Relaxed structures from a DFT study of Sr on Zr's site next to a vacancy of O in ZrO2 (P21/c)

They can include metastable forms and reference structures, such as a clean host or a free molecule. Learned potentials proposed many of the starting structures, and made any amorphous part.

A periodic cell (O95SrZr47), relaxed in HSE06:
143
Lattice="-4.2653 -10.3944 -5.2491 4.2653 -10.3944 5.2491 -11.1837 5.1972 5.2491" pbc="T T T"
Zr -3.356 -10.173 -3.733
O -4.954 -9.072 -2.722
O -4.498 -11.715 -2.468
O -4.484 -6.562 -2.514
O -7.711 -9.415 -1.929
O -2.635 -14.725 -1.808
O -2.6 -9.486 -1.849
O -2.641 -4.363 -1.828
Zr -6.047 -10.612 -1.527
Zr -6.045 -5.439 -1.545
Zr -3.836 -13.206 -1.103
Zr -8.959 -8.008 -1.104
Zr -3.804 -8.023 -1.091
O -2.067 -17.432 -0.907
O -7.276 -12.062 -0.773
O -2.134 -12.102 -0.798
O -12.396 -6.899 -0.802
O -7.254 -6.892 -0.786
O -2.091 -6.905 -0.749
O -5.394 -14.335 -0.111
O -0.24 -14.306 -0.143
O -10.52 -9.126 -0.122
O -5.35 -9.136 -0.103
O -0.25 -9.147 -0.13
O -5.422 -3.963 -0.116
O -10.499 -3.931 -0.116
O -0.233 -3.95 -0.117
O -0.064 -19.364 0.032
O -4.926 -11.666 0.139
O -10.061 -6.459 0.114
O -4.919 -6.484 0.107
O -3.069 -13.882 0.805
O -8.172 -8.72 0.757
O -2.995 -8.719 0.799
O -3.085 -3.56 0.826
O -13.221 -3.547 0.778
O -8.2 -3.475 0.81
Zr -1.295 -18.012 1.082
Zr -6.507 -12.77 1.103
Zr -1.361 -12.814 1.081
Zr -11.639 -7.585 1.077
Zr -6.492 -7.582 1.094
Zr -1.333 -7.553 1.095
Zr -11.616 -2.382 1.113
Zr -6.497 -2.376 1.108
Zr -1.369 -2.387 1.085
Zr 0.847 -10.293 1.336
Zr 0.909 -15.37 1.518
Zr -9.397 -10.182 1.526
Zr -4.231 -10.182 1.534
Zr -9.397 -4.985 1.532
Zr -4.293 -4.993 1.518
Zr 0.908 -4.951 1.517
Zr -4.251 0.208 1.52
Zr -4.258 -15.354 1.558
O -2.583 -16.551 1.793
O -2.494 -11.266 1.835
O -12.829 -6.102 1.83
O -7.684 -6.086 1.824
O -2.574 -6.119 1.841
O -7.695 -0.874 1.83
O -7.689 -11.298 1.854
O -2.575 -0.93 1.866
O -0.696 -14.291 2.477
O -5.814 -14.239 2.52
O -10.968 -9.058 2.499
O -5.789 -9.062 2.511
O -10.951 -3.863 2.519
O -5.841 -3.855 2.509
O -0.683 -3.858 2.511
O -5.824 1.337 2.516
O -5.364 -16.922 2.744
O -0.183 -11.744 2.708
O -0.304 -9.098 2.656
O -10.5 -6.539 2.719
O -5.365 -6.542 2.736
O -0.266 -6.501 2.742
O -5.368 -1.319 2.74
O -10.494 -11.661 2.761
O -5.34 -11.715 2.758
O -10.503 -1.336 2.766
O -8.611 -14.679 3.414
O -3.483 -14.701 3.411
O -8.613 -9.484 3.387
O -3.427 -9.471 3.41
O -3.523 -4.298 3.415
O -8.662 0.912 3.424
O -8.661 -4.327 3.46
Zr -6.936 -15.8 3.733
Zr -12.078 -10.6 3.71
Zr -6.908 -10.6 3.73
Zr -1.754 -10.629 3.733
Zr -12.105 -5.434 3.672
Zr -6.93 -5.418 3.727
Zr -1.839 -5.37 3.705
Zr -12.083 -0.212 3.724
Zr -6.961 -0.201 3.718
Zr -9.822 -8.033 4.122
Zr -4.689 -8.005 4.149
Zr -9.896 2.446 4.142
Zr 0.454 -13.254 4.17
Zr -9.785 -13.186 4.158
Zr -4.687 -13.204 4.162
Zr -9.837 -2.812 4.167
Zr -4.712 -2.806 4.161
Zr 0.333 -7.837 4.252
O -2.965 -12.096 4.449
O -8.12 -6.924 4.425
O -8.136 -1.722 4.447
O 2.085 -12.249 4.523
O -8.115 -12.052 4.485
O -2.972 -6.899 4.47
O -6.257 -9.119 5.133
O -6.277 -3.925 5.123
O -1.14 -9.103 5.171
O -11.001 -6.494 5.28
O -5.8 -6.446 5.33
O -0.66 -11.655 5.361
O -10.995 -11.606 5.368
O -5.778 -11.649 5.376
O -0.655 -6.458 5.379
O -10.949 -1.275 5.385
O -5.811 -1.255 5.365
O -10.911 3.882 5.464
O 1.349 -8.92 5.755
O -9.086 -8.705 6.023
O -3.928 -3.492 6.022
O -9.08 1.709 6.045
O -3.953 -8.675 6.052
O -9.112 -3.483 6.149
Zr -2.28 -7.577 6.384
Zr -7.376 -7.544 6.354
Zr -7.367 -2.359 6.357
Zr -5.154 -10.161 6.795
Zr -5.161 -4.974 6.79
O -8.685 -6.09 6.935
O -8.582 -11.315 7.1
O -3.411 -6.058 7.079
O -8.561 -0.855 7.062
O -6.591 -3.723 7.718
O -6.748 -9.071 7.758
O -6.186 -6.569 7.9
Sr -7.969 -5.226 9.039

A periodic cell (O95SrZr47, charge -1, net moment 1 μB), relaxed in HSE06:
143
Lattice="-4.2653 -10.3944 -5.2491 4.2653 -10.3944 5.2491 -11.1837 5.1972 5.2491" pbc="T T T"
Zr -3.356 -10.174 -3.727
O -4.957 -9.072 -2.714
O -4.495 -11.72 -2.465
O -4.485 -6.556 -2.512
O -7.737 -9.457 -1.886
O -2.626 -14.712 -1.818
O -2.603 -9.494 -1.84
O -2.649 -4.368 -1.818
Zr -6.048 -10.616 -1.524
Zr -6.048 -5.43 -1.541
Zr -3.827 -13.209 -1.101
Zr -8.959 -8.013 -1.104
Zr -3.813 -8.023 -1.095
O -2.063 -17.403 -0.884
O -7.266 -12.085 -0.784
O -2.127 -12.097 -0.795
O -12.392 -6.901 -0.803
O -7.249 -6.903 -0.795
O -2.1 -6.914 -0.78
O -5.39 -14.336 -0.116
O -0.245 -14.307 -0.134
O -10.523 -9.128 -0.128
O -5.375 -9.138 -0.104
O -0.245 -9.134 -0.139
O -5.422 -3.962 -0.109
O -0.232 -3.952 -0.115
O -10.501 -3.934 -0.12
O -0.073 -19.366 0.04
O -4.93 -11.666 0.138
O -10.061 -6.46 0.117
O -4.92 -6.481 0.11
O -3.064 -13.884 0.799
O -8.19 -8.699 0.777
O -3.036 -8.706 0.794
O -13.224 -3.544 0.783
O -8.205 -3.475 0.813
O -3.092 -3.547 0.844
Zr -1.308 -17.999 1.082
Zr -6.506 -12.775 1.104
Zr -1.352 -12.795 1.088
Zr -11.643 -7.581 1.083
Zr -6.494 -7.581 1.095
Zr -1.345 -7.565 1.095
Zr -11.616 -2.379 1.11
Zr -6.497 -2.378 1.111
Zr -1.36 -2.391 1.086
Zr 0.851 -10.219 1.419
Zr -4.253 -15.371 1.535
Zr 0.904 -15.367 1.522
Zr -9.402 -10.177 1.531
Zr -4.248 -10.181 1.533
Zr -9.398 -4.982 1.532
Zr -4.282 -4.997 1.529
Zr 0.907 -4.958 1.514
Zr -4.245 0.211 1.515
O -2.563 -16.516 1.802
O -7.688 -11.288 1.843
O -2.531 -11.283 1.833
O -12.822 -6.097 1.837
O -7.679 -6.074 1.815
O -2.561 -6.112 1.842
O -7.694 -0.874 1.827
O -2.56 -0.914 1.85
O -0.693 -14.277 2.487
O -5.813 -14.247 2.51
O -5.812 -9.061 2.51
O -10.968 -9.047 2.502
O -0.59 -9.044 2.531
O -10.949 -3.859 2.514
O -5.834 -3.86 2.513
O -0.679 -3.865 2.51
O -5.818 1.337 2.497
O -5.353 -16.927 2.743
O -0.211 -11.732 2.731
O -10.496 -6.53 2.733
O -5.366 -6.545 2.736
O -0.23 -6.507 2.736
O -5.371 -1.328 2.746
O -10.496 -11.661 2.763
O -5.356 -11.724 2.757
O -10.502 -1.332 2.76
O -8.609 -14.689 3.42
O -3.492 -14.707 3.416
O -8.63 -9.497 3.404
O -3.477 -9.498 3.419
O -3.516 -4.319 3.433
O -8.659 0.914 3.42
O -8.655 -4.323 3.454
Zr -6.931 -15.805 3.727
Zr -12.083 -10.606 3.72
Zr -6.916 -10.599 3.731
Zr -1.776 -10.628 3.723
Zr -12.092 -5.428 3.696
Zr -6.931 -5.419 3.727
Zr -1.806 -5.397 3.715
Zr -12.088 -0.215 3.724
Zr -6.957 -0.204 3.715
Zr -9.831 -8.022 4.137
Zr 0.38 -7.957 4.143
Zr -9.895 2.446 4.142
Zr -9.793 -13.191 4.162
Zr -4.689 -13.209 4.156
Zr 0.451 -13.244 4.177
Zr -4.696 -8.01 4.154
Zr -9.839 -2.81 4.163
Zr -4.704 -2.818 4.16
O -8.107 -6.942 4.405
O -8.13 -1.715 4.443
O 2.105 -12.277 4.517
O -8.111 -12.068 4.474
O -2.974 -12.106 4.453
O -2.97 -6.912 4.456
O -6.255 -9.124 5.135
O -1.117 -9.127 5.13
O -6.277 -3.928 5.124
O -10.993 -6.479 5.32
O -5.799 -6.445 5.331
O -0.666 -11.663 5.372
O -10.974 -11.604 5.368
O -5.78 -11.649 5.375
O -0.64 -6.473 5.367
O -10.955 -1.27 5.375
O -5.806 -1.256 5.37
O -10.899 3.875 5.475
O 1.309 -8.834 5.868
O -9.09 -8.703 6.03
O -3.939 -8.676 6.047
O -3.931 -3.489 6.031
O -9.075 1.706 6.041
O -9.117 -3.454 6.122
Zr -2.245 -7.569 6.358
Zr -7.386 -7.532 6.359
Zr -7.362 -2.356 6.359
Zr -5.151 -10.152 6.792
Zr -5.157 -4.981 6.793
O -8.665 -6.09 6.909
O -8.576 -11.303 7.087
O -3.396 -6.062 7.068
O -8.556 -0.853 7.062
O -6.58 -3.722 7.715
O -6.748 -9.068 7.763
O -6.167 -6.571 7.901
Sr -7.985 -5.223 9.026

A periodic cell (O95SrZr47, charge -2), relaxed in HSE06:
143
Lattice="-4.2653 -10.3944 -5.2491 4.2653 -10.3944 5.2491 -11.1837 5.1972 5.2491" pbc="T T T"
Zr -3.353 -10.176 -3.751
O -4.928 -9.056 -2.764
O -4.485 -11.726 -2.502
O -4.467 -6.534 -2.491
O -2.595 -9.467 -1.879
O -2.627 -14.721 -1.803
O -7.769 -9.476 -1.832
O -2.611 -4.312 -1.821
Zr -6.066 -10.599 -1.536
Zr -6.042 -5.414 -1.521
Zr -3.815 -13.219 -1.09
Zr -9.009 -7.951 -1.102
Zr -3.809 -8.016 -1.107
O -2.099 -17.309 -0.801
O -7.24 -12.101 -0.811
O -2.117 -12.085 -0.788
O -7.241 -6.899 -0.795
O -2.099 -6.908 -0.797
O -12.439 -7.114 -0.739
O -0.216 -19.519 -0.137
O -5.391 -14.324 -0.125
O -0.244 -14.304 -0.125
O -10.528 -9.153 -0.111
O -5.373 -9.128 -0.13
O -0.242 -9.134 -0.107
O -0.271 -3.961 -0.107
O -5.347 -3.933 -0.122
O -10.368 -3.775 0.048
O -4.919 -11.65 0.126
O -4.912 -6.461 0.124
O -10.003 -6.527 0.24
O -13.265 -3.599 0.656
O -3.047 -13.881 0.788
O -8.186 -8.695 0.794
O -3.045 -8.692 0.783
O -8.069 -3.546 0.786
O -3.056 -3.471 0.816
Zr -1.339 -17.95 1.094
Zr -6.474 -12.751 1.113
Zr -1.354 -12.774 1.102
Zr -11.655 -7.595 1.089
Zr -6.496 -7.578 1.09
Zr -1.343 -7.58 1.095
Zr -11.614 -2.399 1.082
Zr -6.462 -2.377 1.109
Zr -1.343 -2.376 1.11
Zr -4.268 -15.38 1.548
Zr 0.891 -15.369 1.524
Zr -9.394 -10.166 1.519
Zr -4.254 -10.173 1.536
Zr 0.9 -10.179 1.535
Zr -9.387 -4.978 1.53
Zr -4.246 -4.98 1.531
Zr 0.876 -4.999 1.539
Zr -4.261 0.25 1.541
O -2.51 -16.46 1.825
O -2.54 -11.281 1.839
O -7.667 -11.248 1.813
O -12.85 -6.102 1.836
O -7.668 -6.097 1.848
O -2.527 -6.071 1.811
O -7.687 -0.907 1.833
O -2.543 -0.872 1.826
O -0.665 -14.248 2.507
O -5.684 -14.118 2.467
O -10.973 -9.071 2.51
O -0.673 -9.06 2.509
O -5.817 -9.039 2.505
O -10.991 -3.877 2.539
O -5.796 -3.858 2.512
O -0.681 -3.863 2.515
O -5.863 1.326 2.518
O -5.265 -16.971 2.655
O -10.512 -11.723 2.735
O -5.342 -6.522 2.741
O -0.219 -6.548 2.737
O -10.522 -1.359 2.737
O -5.344 -11.66 2.767
O -0.214 -11.726 2.756
O -10.531 -6.525 2.788
O -5.35 -1.33 2.756
O -3.455 -14.691 3.425
O -8.654 -9.51 3.43
O -3.488 -9.5 3.413
O 1.655 -9.512 3.425
O -8.637 -4.298 3.415
O -3.498 -4.319 3.444
O -8.686 0.822 3.435
Zr -12.082 -10.614 3.729
Zr -6.934 -10.61 3.727
Zr -1.771 -10.597 3.732
Zr -12.084 -5.416 3.725
Zr -6.932 -5.425 3.72
Zr -1.781 -5.421 3.728
Zr -12.084 -0.228 3.708
Zr -6.937 -0.217 3.722
Sr -7.105 -15.623 3.784
Zr -9.845 -13.269 4.062
Zr -4.645 -13.195 4.166
Zr 0.467 -13.205 4.155
Zr -9.857 -8.01 4.151
Zr -4.69 -8.01 4.151
Zr 0.455 -8.016 4.156
Zr -9.853 -2.827 4.152
Zr -4.689 -2.811 4.158
Zr -9.85 2.351 4.177
O -8.083 -12.194 4.376
O -2.954 -6.947 4.399
O -2.958 -12.074 4.471
O 2.177 -12.105 4.457
O -8.167 -6.887 4.459
O -8.142 -1.713 4.456
O -6.281 -9.117 5.121
O -1.107 -9.127 5.137
O -6.28 -3.92 5.104
O -5.848 -6.485 5.332
O -0.651 -6.443 5.333
O -10.995 -11.612 5.393
O -5.808 -11.606 5.371
O -0.63 -11.647 5.375
O -10.969 -6.458 5.387
O -10.956 -1.279 5.361
O -5.804 -1.266 5.367
O -10.964 3.922 5.377
O -9.097 -8.687 6.045
O -3.942 -8.701 6.037
O 1.215 -8.676 6.043
O -9.097 -3.496 6.04
O -3.954 -3.442 6.086
O -9.131 1.658 6.107
Zr -7.377 -7.585 6.342
Zr -7.385 -2.369 6.339
Zr -2.239 -7.524 6.365
Zr -5.156 -4.962 6.73
Zr -5.131 -10.17 6.773
O -3.496 -6.09 6.907
O -8.595 -11.305 7.056
O -8.585 -6.093 7.081
O -8.59 -0.91 7.096
O -6.727 -9.091 7.738
O -6.75 -3.843 7.727
O -6.275 -6.568 7.983
Zr -7.795 -5.425 8.963

A periodic cell (O95SrZr47), relaxed in DD-r2SCAN (20.6% exact exchange):
143
Lattice="-4.2734 -10.3983 -5.2344 4.2734 -10.3983 5.2344 -11.1317 5.1992 5.2344" pbc="T T T"
Zr -3.361 -10.184 -3.725
O -4.956 -9.073 -2.711
O -4.484 -11.723 -2.469
O -4.474 -6.567 -2.515
O -7.709 -9.439 -1.907
O -2.654 -14.763 -1.779
O -2.619 -9.52 -1.819
O -2.667 -4.404 -1.795
Zr -6.031 -10.614 -1.524
Zr -6.031 -5.438 -1.539
Zr -3.829 -13.208 -1.101
Zr -8.939 -8.006 -1.099
Zr -3.797 -8.022 -1.089
O -2.043 -17.467 -0.933
O -7.239 -12.093 -0.794
O -2.11 -12.136 -0.821
O -12.345 -6.93 -0.823
O -7.218 -6.918 -0.801
O -2.066 -6.939 -0.772
O -5.385 -14.344 -0.105
O -0.246 -14.319 -0.135
O -0.257 -9.153 -0.125
O -10.496 -9.134 -0.116
O -5.342 -9.143 -0.098
O -5.414 -3.969 -0.11
O -0.238 -3.958 -0.108
O -10.474 -3.935 -0.11
O -0.066 -19.379 0.034
O -4.901 -11.669 0.131
O -10.024 -6.46 0.108
O -4.895 -6.485 0.101
O -3.073 -13.862 0.825
O -8.164 -8.698 0.779
O -3.003 -8.696 0.819
O -13.197 -3.52 0.802
O -8.189 -3.453 0.83
O -3.099 -3.522 0.853
Zr -1.284 -18.026 1.077
Zr -6.482 -12.781 1.1
Zr -1.349 -12.824 1.078
Zr -11.6 -7.596 1.075
Zr -6.465 -7.591 1.093
Zr -1.321 -7.565 1.093
Zr -11.573 -2.388 1.108
Zr -6.47 -2.383 1.104
Zr -1.357 -2.396 1.081
Zr 0.851 -10.298 1.328
Zr 0.912 -15.384 1.515
Zr -9.365 -10.193 1.522
Zr -4.213 -10.192 1.529
Zr -9.363 -4.994 1.528
Zr -4.274 -5 1.515
Zr 0.91 -4.961 1.512
Zr -4.235 0.203 1.516
Zr -4.241 -15.366 1.552
O -2.555 -16.541 1.766
O -7.638 -11.276 1.825
O -2.452 -11.242 1.805
O -12.764 -6.077 1.801
O -7.635 -6.064 1.8
O -2.538 -6.093 1.81
O -7.646 -0.851 1.803
O -2.539 -0.907 1.835
O -0.691 -14.291 2.477
O -5.793 -14.243 2.518
O -10.934 -9.062 2.499
O -5.768 -9.065 2.509
O -10.914 -3.864 2.517
O -5.822 -3.855 2.51
O -0.678 -3.858 2.509
O -5.803 1.34 2.514
O -0.311 -9.101 2.646
O -5.33 -16.931 2.73
O -10.446 -11.671 2.747
O -5.304 -11.724 2.743
O -0.152 -11.746 2.697
O -10.45 -6.548 2.705
O -5.331 -6.548 2.724
O -0.245 -6.506 2.726
O -5.333 -1.323 2.727
O -10.454 -1.339 2.751
O -8.591 -14.712 3.429
O -3.475 -14.732 3.42
O -8.595 -9.519 3.403
O -3.423 -9.502 3.422
O -3.519 -4.329 3.43
O -8.641 0.887 3.437
O -8.642 -4.359 3.475
Zr -6.9 -15.802 3.723
Zr -12.028 -10.601 3.699
Zr -6.871 -10.601 3.72
Zr -1.73 -10.627 3.722
Zr -12.054 -5.432 3.66
Zr -6.895 -5.417 3.72
Zr -1.817 -5.369 3.696
Zr -12.034 -0.209 3.715
Zr -6.926 -0.198 3.709
Zr -9.744 -13.189 4.145
Zr -4.656 -13.205 4.149
Zr -9.778 -8.034 4.111
Zr -4.662 -8.005 4.138
Zr -4.683 -2.804 4.15
Zr -9.855 2.454 4.131
Zr 0.469 -13.255 4.156
Zr 0.354 -7.838 4.231
Zr -9.793 -2.808 4.153
O -8.05 -12.088 4.447
O -2.917 -12.127 4.414
O -8.057 -6.959 4.389
O -2.926 -6.93 4.434
O -8.077 -1.749 4.412
O 2.134 -12.301 4.473
O -6.226 -9.126 5.126
O -6.247 -3.931 5.117
O -1.118 -9.108 5.159
O -0.624 -11.657 5.338
O -10.933 -11.615 5.347
O -10.941 -6.496 5.258
O -5.755 -6.448 5.313
O -5.766 -1.255 5.345
O -5.728 -11.651 5.354
O -0.624 -6.459 5.358
O -10.889 -1.275 5.363
O -10.854 3.888 5.44
O 1.365 -8.917 5.742
O -9.057 -8.68 6.034
O -3.911 -3.469 6.028
O -3.936 -8.654 6.057
O -9.049 1.736 6.053
O -9.08 -3.459 6.151
Zr -7.329 -7.552 6.34
Zr -7.321 -2.368 6.341
Zr -2.247 -7.583 6.366
Zr -5.113 -10.171 6.777
Zr -5.125 -4.982 6.775
O -8.608 -6.06 6.885
O -3.356 -6.036 7.037
O -8.489 -0.829 7.018
O -8.508 -11.29 7.055
O -6.704 -9.071 7.745
O -6.549 -3.725 7.704
O -6.137 -6.57 7.88
Sr -7.939 -5.216 9.02

A periodic cell (O95SrZr47, charge -1, net moment 1 μB), relaxed in DD-r2SCAN (20.6% exact exchange):
143
Lattice="-4.2734 -10.3983 -5.2344 4.2734 -10.3983 5.2344 -11.1317 5.1992 5.2344" pbc="T T T"
Zr -3.361 -10.183 -3.718
O -4.959 -9.072 -2.702
O -4.483 -11.727 -2.467
O -4.475 -6.56 -2.513
O -7.74 -9.486 -1.859
O -2.644 -14.748 -1.79
O -2.622 -9.527 -1.811
O -2.672 -4.406 -1.787
Zr -6.033 -10.616 -1.522
Zr -6.034 -5.427 -1.537
Zr -3.82 -13.21 -1.099
Zr -8.939 -8.01 -1.101
Zr -3.807 -8.022 -1.094
O -2.039 -17.436 -0.908
O -7.227 -12.117 -0.808
O -2.103 -12.13 -0.817
O -12.341 -6.93 -0.823
O -7.213 -6.93 -0.814
O -2.075 -6.946 -0.804
O -5.381 -14.344 -0.111
O -0.25 -14.318 -0.127
O -10.499 -9.135 -0.121
O -5.368 -9.145 -0.099
O -0.251 -9.14 -0.134
O -5.413 -3.966 -0.104
O -0.236 -3.959 -0.106
O -10.477 -3.937 -0.115
O -0.077 -19.379 0.041
O -4.906 -11.668 0.129
O -10.024 -6.46 0.11
O -4.897 -6.48 0.103
O -3.069 -13.863 0.818
O -8.182 -8.674 0.799
O -3.044 -8.682 0.814
O -13.201 -3.517 0.806
O -8.195 -3.451 0.831
O -3.106 -3.507 0.869
Zr -1.298 -18.01 1.079
Zr -6.481 -12.786 1.099
Zr -1.34 -12.804 1.084
Zr -11.603 -7.59 1.08
Zr -6.469 -7.588 1.093
Zr -1.335 -7.574 1.089
Zr -11.573 -2.384 1.105
Zr -6.47 -2.385 1.106
Zr -1.349 -2.399 1.082
Zr 0.856 -10.224 1.414
Zr -4.236 -15.382 1.528
Zr 0.907 -15.38 1.518
Zr -9.369 -10.187 1.526
Zr -4.231 -10.19 1.527
Zr -9.365 -4.99 1.526
Zr -4.264 -5.002 1.524
Zr 0.91 -4.968 1.509
Zr -4.23 0.206 1.511
O -2.531 -16.498 1.775
O -7.638 -11.265 1.812
O -2.494 -11.26 1.803
O -12.758 -6.073 1.808
O -7.63 -6.051 1.789
O -2.525 -6.083 1.809
O -2.523 -0.886 1.815
O -7.645 -0.85 1.799
O -5.793 -14.251 2.508
O -0.687 -14.278 2.486
O -5.792 -9.062 2.508
O -10.934 -9.049 2.501
O -0.593 -9.047 2.525
O -10.913 -3.859 2.512
O -5.815 -3.86 2.512
O -0.674 -3.864 2.508
O -5.798 1.341 2.495
O -5.32 -16.936 2.728
O -10.447 -11.669 2.748
O -5.321 -11.731 2.74
O -0.185 -11.736 2.718
O -10.447 -6.537 2.718
O -5.332 -6.55 2.722
O -0.21 -6.513 2.719
O -10.453 -1.335 2.745
O -5.335 -1.331 2.731
O -8.589 -14.721 3.432
O -3.485 -14.737 3.426
O -8.611 -9.53 3.419
O -3.472 -9.528 3.43
O -3.51 -4.349 3.446
O -8.636 0.89 3.431
O -8.635 -4.352 3.467
Zr -6.895 -15.807 3.715
Zr -12.032 -10.606 3.708
Zr -6.88 -10.599 3.721
Zr -1.755 -10.625 3.711
Zr -12.041 -5.426 3.685
Zr -6.897 -5.417 3.719
Zr -1.784 -5.395 3.704
Zr -12.038 -0.211 3.713
Zr -6.92 -0.199 3.705
Zr -9.752 -13.193 4.149
Zr -4.659 -13.209 4.143
Zr -9.786 -8.021 4.126
Zr -4.668 -8.008 4.141
Zr 0.402 -7.96 4.123
Zr -9.795 -2.806 4.149
Zr -4.675 -2.816 4.147
Zr -9.852 2.452 4.131
Zr 0.465 -13.243 4.162
O -8.047 -12.103 4.436
O -2.927 -12.137 4.418
O -8.045 -6.975 4.368
O -2.925 -6.941 4.418
O -8.071 -1.741 4.408
O 2.15 -12.325 4.467
O -6.225 -9.129 5.128
O -1.098 -9.132 5.12
O -6.246 -3.933 5.116
O -0.632 -11.664 5.348
O -10.911 -11.611 5.346
O -10.932 -6.48 5.298
O -0.61 -6.472 5.344
O -5.754 -6.446 5.312
O -5.76 -1.255 5.348
O -5.732 -11.649 5.352
O -10.895 -1.269 5.351
O -10.84 3.88 5.451
O 1.314 -8.814 5.87
O -9.06 -8.677 6.039
O -3.92 -8.655 6.049
O -3.913 -3.466 6.035
O -9.042 1.731 6.048
O -9.085 -3.428 6.123
Zr -2.211 -7.576 6.337
Zr -7.337 -7.54 6.342
Zr -7.315 -2.364 6.341
Zr -5.109 -10.161 6.772
Zr -5.119 -4.988 6.776
O -8.588 -6.058 6.858
O -8.502 -11.278 7.042
O -3.342 -6.041 7.026
O -8.485 -0.829 7.019
O -6.704 -9.068 7.747
O -6.538 -3.723 7.7
O -6.116 -6.574 7.878
Sr -7.94 -5.222 9.005

A periodic cell (O95SrZr47, charge -2), relaxed in DD-r2SCAN (20.6% exact exchange):
143
Lattice="-4.2734 -10.3983 -5.2344 4.2734 -10.3983 5.2344 -11.1317 5.1992 5.2344" pbc="T T T"
Zr -3.361 -10.186 -3.742
O -4.931 -9.057 -2.75
O -4.471 -11.733 -2.504
O -4.455 -6.54 -2.494
O -2.613 -9.5 -1.851
O -2.643 -14.755 -1.778
O -7.768 -9.505 -1.807
O -2.627 -4.34 -1.797
Zr -6.051 -10.599 -1.533
Zr -6.029 -5.413 -1.519
Zr -3.808 -13.221 -1.09
Zr -8.987 -7.951 -1.099
Zr -3.802 -8.015 -1.103
O -2.075 -17.342 -0.824
O -7.203 -12.132 -0.832
O -2.093 -12.118 -0.813
O -12.373 -7.159 -0.775
O -7.205 -6.928 -0.815
O -2.076 -6.937 -0.818
O -0.226 -19.529 -0.13
O -5.381 -14.332 -0.12
O -0.249 -14.315 -0.121
O -10.502 -9.164 -0.103
O -5.363 -9.136 -0.123
O -0.248 -9.142 -0.102
O -0.276 -3.966 -0.103
O -5.339 -3.938 -0.117
O -10.345 -3.783 0.049
O -4.895 -11.654 0.116
O -4.889 -6.462 0.115
O -9.966 -6.528 0.229
O -13.247 -3.567 0.68
O -3.051 -13.862 0.804
O -8.174 -8.676 0.814
O -3.051 -8.669 0.804
O -8.061 -3.52 0.808
O -3.06 -3.448 0.833
Zr -1.328 -17.964 1.088
Zr -6.449 -12.763 1.108
Zr -1.343 -12.785 1.096
Zr -11.615 -7.605 1.083
Zr -6.471 -7.587 1.087
Zr -1.332 -7.588 1.092
Zr -11.575 -2.404 1.078
Zr -6.434 -2.383 1.104
Zr -1.332 -2.383 1.104
Zr -4.252 -15.391 1.544
Zr 0.895 -15.381 1.517
Zr -9.361 -10.178 1.513
Zr -4.236 -10.183 1.531
Zr 0.903 -10.189 1.528
Zr -9.355 -4.986 1.524
Zr -4.228 -4.989 1.524
Zr 0.879 -5.004 1.532
Zr -4.242 0.243 1.535
O -2.479 -16.444 1.797
O -2.505 -11.259 1.808
O -7.618 -11.229 1.785
O -12.782 -6.074 1.798
O -7.619 -6.075 1.819
O -2.493 -6.048 1.784
O -7.636 -0.878 1.802
O -2.508 -0.849 1.798
O -0.66 -14.252 2.504
O -5.665 -14.123 2.465
O -10.938 -9.071 2.506
O -0.667 -9.062 2.507
O -5.797 -9.042 2.504
O -10.955 -3.875 2.536
O -5.775 -3.859 2.509
O -0.676 -3.863 2.513
O -5.841 1.328 2.516
O -5.235 -16.98 2.645
O -10.463 -11.73 2.717
O -0.194 -11.734 2.739
O -0.198 -6.552 2.722
O -5.307 -6.53 2.726
O -10.473 -1.363 2.72
O -5.315 -1.334 2.739
O -5.31 -11.67 2.75
O -10.481 -6.531 2.77
O -3.45 -14.723 3.436
O -8.635 -9.544 3.442
O -3.483 -9.533 3.427
O 1.648 -9.542 3.435
O -8.618 -4.329 3.429
O -3.491 -4.348 3.455
O -8.671 0.786 3.451
Zr -12.031 -10.613 3.716
Zr -6.897 -10.611 3.715
Zr -1.75 -10.598 3.72
Zr -12.032 -5.415 3.711
Zr -6.894 -5.423 3.708
Zr -1.76 -5.42 3.719
Zr -12.032 -0.223 3.697
Zr -6.901 -0.213 3.711
Sr -7.074 -15.631 3.775
Zr -9.802 -13.268 4.051
Zr 0.482 -13.206 4.141
Zr -9.812 -8.01 4.137
Zr -4.66 -8.009 4.14
Zr 0.47 -8.015 4.143
Zr -9.809 -2.824 4.138
Zr -4.659 -2.808 4.144
Zr -4.62 -13.197 4.152
Zr -9.805 2.357 4.16
O -8.021 -12.226 4.338
O -2.909 -12.109 4.433
O 2.208 -12.136 4.42
O -2.906 -6.98 4.362
O -8.105 -6.92 4.421
O -8.079 -1.745 4.416
O -6.248 -9.126 5.113
O -1.091 -9.133 5.129
O -6.248 -3.925 5.096
O -5.76 -11.612 5.347
O -5.802 -6.487 5.311
O -0.619 -6.445 5.312
O -10.896 -1.278 5.338
O -5.759 -1.266 5.342
O -10.931 -11.62 5.367
O -0.596 -11.648 5.352
O -10.907 -6.46 5.363
O -10.902 3.925 5.352
O -9.065 -8.664 6.049
O -3.925 -8.676 6.045
O 1.219 -8.655 6.045
O -9.067 -3.47 6.044
O -3.937 -3.415 6.088
O -9.107 1.7 6.116
Zr -7.328 -7.594 6.322
Zr -2.204 -7.534 6.347
Zr -7.337 -2.376 6.318
Zr -5.114 -4.967 6.713
Zr -5.09 -10.182 6.754
O -3.431 -6.058 6.855
O -8.523 -11.283 7.013
O -8.512 -6.069 7.035
O -8.517 -0.879 7.046
O -6.683 -9.091 7.722
O -6.713 -3.841 7.71
O -6.215 -6.572 7.951
Zr -7.735 -5.421 8.936
